Simulation summary

HSE06 on r2SCAN geometries run on amorphous InGaZnO4 cooled from the melt at 3 K/ps, O atom (bonded to 3 In and 1 Ga; 2.52 Å from the defect) at an O vacancy holding one H (charge -1; as H on metal; the missing O was bonded to 2 In, 1 Ga and 1 Zn; nearest metals In at 1.3 Å, In at 2.1 Å, Ga at 2.3 Å, Zn at 2.7 Å and Ga at 3.4 Å) (remark: such values missed their lab check; a learned potential made the glass; metals trap two of the electrons, and in HSE06 such forms are almost never as stable as charge +1) finished: quadrupole coupling C_Q of ¹⁷O = -3.30 MHz
DFT (r2SCAN) run on MgO (Fm-3m), B on Mg's site, charge -1, B relaxed off the site finished: distance from B to O (the nearest O among the neighbors of B and of its starting site) = 1.37 Å, stretching force constant between B and O (the nearest O among the neighbors of B and of its starting site) = 24.9 eV/Å², distance from B to O (the 2nd to 5th nearest O among the neighbors of B and of its starting site) = 2.41 Å, stretching force constant between B and O (the 2nd to 5th nearest O among the neighbors of B and of its starting site) = 1.5 eV/Å², distance from B to O (the 6th nearest O among the neighbors of B and of its starting site) = 2.94 Å, stretching force constant between B and O (the 6th nearest O among the neighbors of B and of its starting site) = 1.4 eV/Å²
r2SCAN + T-matrix and Boltzmann transport run on β-silicon carbide, interstitial gold atom, charge +1, no free-carrier scattering (remark: this method missed its lab check on dopants that give free carriers; the defect's scattering is probably a little low; rough, as it's largely extrapolated to long waves) finished: lattice thermal conductivity at 300 K (1e21 defects/cm³) = 32.2 W/(m K)
r2SCAN ΔSCF on r2SCAN+rVV10 geometries run on (2×2)-O_fcc/Ir(111) at θ_O = 0.25, C atom (in C4H10Al; bonded to 2 H, C and Al) of reacted AlEt3 (split into C4H10Al (on Ir and O) and C2H5 (on O)), coverage 0.98 per nm² (remark: its lab check passed, but had no case like this; other products may be lower) finished: core-level C 1s binding energy (from the Fermi level, calibrated to one measured line) = 283.04 eV